First-principles data

compound  space group  method  magnitude of the Ir quadrupole coupling constant [MHz]  frequency of the uppermost Ir NQR line [MHz]
lanthanum iridium palladium phosphide (La$_2$IrPdP$_2$)  P$\bar{6}$m2, hexagonal  DFT (r2SCAN)  714  357